Computed values

| Compound | Space group | Method | Result |
|---|---|---|---|
| orthorhombic Y2CuGa3 | Pmm2 | r²SCAN | Ga 4p electron count per atom (filled states) 2.4; occupied Ga 4p band center relative to the Fermi level -2.62 eV |
| orthorhombic Ti4Ru3Cu | Pmmm | r²SCAN | Ti 3d electron count per atom (filled states) 2.8; occupied Ti 3d band center relative to the Fermi level -2.41 eV; Ru 4d electron count per atom (filled states) 7.4; occupied Ru 4d band center relative to the Fermi level -2.96 eV; Cu 3d electron count per atom (filled states) 9.6; occupied Cu 3d band center relative to the Fermi level -3.48 eV |
| Mg3Rh2CuIn3 | P-62m | r²SCAN | Rh 4d electron count per atom (filled states) 8.7; occupied Rh 4d band center relative to the Fermi level -2.03 eV; Cu 3d electron count per atom (filled states) 9.7; occupied Cu 3d band center relative to the Fermi level -3.49 eV; In 5s electron count per atom (filled states) 1.3; occupied In 5s band center relative to the Fermi level -5.86 eV |
| rhombohedral MgCdIn4Se8 | R3m | r2SCAN+rVV10 | Cd 4d electron count per atom (filled states) 10; occupied Cd 4d band center relative to the valence band maximum -7.83 eV; In 5s electron count per atom (filled states) 1.0; occupied In 5s band center relative to the valence band maximum -5.68 eV; In 5p electron count per atom (filled states) 1.6; Se 4p electron count per atom (filled states) 4.7 |